monolayer MoS2 with 5.7 S per nm² replaced by F, simulation cell with a 1.40 nm² cross-section parallel to the surface by r2SCAN+rVV10 (remark: a rebuilt layer, which a real surface needn't reach; from a provisional projection) => ICOHP(F-Mo), mean for added F bonded to 3 Mo -1.94 eV, mean F-Mo bond order (ICOBI) for added F bonded to 3 Mo 0.21
molybdenum (100) surface, bare before adsorption, with 15.2 × 10¹⁴ F atoms/cm² adsorbed, simulation cell with a 0.79 nm² cross-section parallel to the surface by r2SCAN+rVV10 (remark: from a provisional projection; r2SCAN+rVV10's magnetism here may be an artefact) => ICOHP(F-Mo), mean for added F bonded to 2 Mo -2.93 eV, mean F-Mo bond order (ICOBI) for added F bonded to 2 Mo 0.33